{"compound": "AgYSb2", "space_group": "P4/nmm", "system": "r2SCAN-optimized geometry", "method": "HSE06", "v_F (Fermi-surface average) [×10⁵ m/s]": 11.1}
{"compound": "B4 zinc oxide", "system": "Sb replacing Zn (Sb_Zn), charge +2, spin 1/2, about C3v symmetry, nucleus: O with 1 Sb at 1.99 Å and 3 Zn at 2.09 Å, 1.99 Å from the atom with the most spin", "method": "r2SCAN on HSE06 geometries", "remark": "this charge is never the stable one", "¹⁷O quadrupole coupling constant [MHz]": -3.85, "Voronoi atomic spin population ρ [electrons]": 0.114}
{"compound": "(101) face of alpha-cristobalite SiO2 carrying 4.9 hydroxyls per square nanometre as single silanols", "system": "N atom (in a molecule with no bond to the surface; bonded to 2 C and Si; accepting an H bond from O) of intact adsorbed SiH(NMe2)3, surface coverage 0.61 nm⁻²", "method": "r2SCAN on r2SCAN+rVV10 geometries", "ground-state Bader charge of N [e]": -1.51, "q_Bader(N) with the core hole (hole charge included) [e]": -1.31, "ΔN_Bader of the adsorbate (core-hole state minus ground state, overestimates charge transfer)": 0.11}
{"compound": "amorphous TiO2 with 4.1 OH per nm²", "system": "reaction O-H* + Ti(NMe2)4 → O-Ti(NMe2)3* + HNMe2 (Ti(NMe2)4 = tetrakis(dimethylamido)titanium) at a full inhibitor layer of bis(dimethylamino)dimethylsilane (bound by SiMe2(NMe2)2 + H* → SiC4H12N* + C2H7N; 2.0 per nm²), less one molecule per cell,, 1.46 nm² cell", "method": "r2SCAN+rVV10", "remark": "an unconfirmed saddle; one patch of a glass that a learned potential made", "transition-state Bader charge of the reacting H atom [e]": 0.60, "transition-state Bader charge of the reacting Ti atom [e]": 2.09, "transition-state Bader charge of the reacting N atom [e]": -1.21}
{"compound": "Si-terminated PtSi(011) bearing a NH adlayer (axes b < a < c)", "system": "in-plane cell area 1.58 nm²", "method": "optB88-vdW//rev-vdW-DF2", "remark": "not checked against measurements; the surface itself rearranges", "average formation energy per adsorbate at a coverage of 0.6 nm⁻², relative to gas-phase NH3 and H2 [eV]": 0.13, "average formation energy per adsorbate at a coverage of 7.6 nm⁻², relative to gas-phase NH3 and H2 [eV]": 0.11}
{"compound": "aqueous cleavage of the Si-O bond of SiF2-O in the ring SiF2O(SiH2O) (a cluster model of strained SiO2) by acid hydrolysis with H3O⁺", "system": "with 3 extra explicit water molecules and 1 M etchant, via an associative route", "method": "PBE0-D3(BJ)/SMD//B3LYP-D4", "remark": "this method missed its lab check; rough, as its top isn't a saddle; probably too high, as the hydronium must stay beside the bond", "effective activation Gibbs energy at 25 °C (maximum rise above the lowest preceding minimum, reactants included) [kJ mol⁻¹]": 34.6, "log10 k (Eyring, per bond, k in s⁻¹, 25 °C, 1 M etchant)": 6.7}
{"compound": "amorphous MoO3 with 4.1 OH per nm² (a model of molybdenum's native oxide)", "system": "reaction C3H9Si* + H2 → C3H10Si + H* at a full inhibitor layer of (dimethylamino)trimethylsilane (bound by SiMe3(NMe2) + H* → SiC3H9* + C2H7N; 2.7 per nm²), 1.46 nm² cell", "method": "rev-vdW-DF2//r2SCAN+rVV10", "remark": "r2SCAN+rVV10 missed its lab check on layers' densities and losses; one patch of a glass that a learned potential made", "ΔE‡ (from the adsorbed state) [eV]": 2.28, "E_TS − E(separated reactants) [eV]": 2.31, "reaction energy with the products still adsorbed, referenced to the separated reactants [eV]": 1.03, "energy of the separated products relative to the separated reactants [eV]": 1.49, "ΔE, separated reactants → separated products, annealed surface [eV]": 1.03, "E_des of the gaseous product [eV]": 0.46}
{"compound": "electron-impact cracking of Ir(PF3)3 gas to Ir(PF3)2⁺ + PF3 + 2e⁻", "method": "ωB97M-V//ωB97X-D3(BJ)", "remark": "not checked against measurements", "thermodynamic threshold energy at 0 K [eV]": 9.38}
{"compound": "a-SiOₓ with x = 1.5 and one extra Al atom", "system": "defect charge 0, energetically preferred site of each cell, arithmetic mean over cells", "method": "r2SCAN+rVV10 on r2SCAN geometries", "remark": "not checked against measurements; the glass is a bond-switching model", "solution energy referenced to bulk Al [eV]": 1.26, "solution energy relative to a free Al atom [eV]": -2.48}
{"compound": "Fe_6/ML-MoS2 (ML = monolayer)", "system": "unreacted with the surface", "method": "HSE06+D3(BJ)//r2SCAN+rVV10", "remark": "the same calculation in r2SCAN+rVV10 missed its lab check; the program warned about an electronic state; its magnetic state differs between methods; the flat form isn't level", "energy of the heaped or upright form less the flat-lying form [eV]": 0.35}
{"compound": "gaseous CoO", "method": "PBE0-D3(BJ)", "d(Co-O), central atom to ligand [Å]": 1.60, "IAO charge on the central Co [e]": 0.75, "Bader charge of the central Co atom [e]": 0.75}
{"compound": "single gas-phase pair of neutral Li and Mg atoms", "system": "lowest electronic state found, classical scattering, repulsive part of the potential, Mg projectile on a stationary Li target, lab-frame energy", "method": "scalar-relativistic r2SCAN", "remark": "not checked against measurements", "stopping cross section due to elastic nuclear collisions at 450 eV [eV Å²]": 203, "stopping cross section due to elastic nuclear collisions at 1351 eV [eV Å²]": 276, "stopping cross section due to elastic nuclear collisions at 4502 eV [eV Å²]": 286, "stopping cross section due to elastic nuclear collisions at 13506 eV [eV Å²]": 260}
{"compound": "a-InGaZnO (In:Ga:Zn = 2:2:1)", "system": "In atom (bonded to 6 O; 3.43 Å from the defect) at interstitial H (charge +1; as a hydroxyl; nearest metals In at 2.6 Å, Ga at 2.6 Å, In at 2.7 Å, Ga at 2.7 Å and Ga at 3.0 Å)", "method": "r²SCAN", "remark": "not checked against measurements; a learned potential made the glass; without the cell's charged background, about 0.2 eV higher per unit of positive charge; with the core hole its sign may differ", "initial-state In 1s core-level binding energy shift relative to the In average in the defect-free film [eV]": 0.29, "initial-state contribution to the In 1s binding energy shift, referenced to the same atom with no defect present [eV]": 0.19}
{"compound": "aniline adsorbed on 4H-SiC(0001), with one H on each top Si atom", "system": "molecular adsorption, coverage 1.02 nm⁻²", "method": "rev-vdW-DF2//r2SCAN+rVV10", "remark": "not checked against measurements", "E_ads (negative for stable adsorption) [eV]": -0.43}
{"compound": "Σ83 (119)[1-10] symmetric tilt grain boundary in rock-salt ZrN", "method": "PBEsol", "remark": "not checked against measurements; the cut leaves faces that lie above the crystal's plain ones", "work of separation [J/m^2]": 1.63}
{"compound": "GaCl3 adsorbed on the clean NiAl(110) surface", "system": "coverage 1.08 per nm², reacted: split into GaCl2 (on Al and Ni) and Cl (on Al and Ni), 1 Ga-Cl bond opened", "method": "rev-vdW-DF2", "remark": "the same calculation in r2SCAN+rVV10 missed its lab check; counts from the monomer, though the vapour can be largely dimers; other products may be lower", "reaction energy for chemisorption from the gas, with reaction at the surface (negative = exothermic) [eV]": -2.03}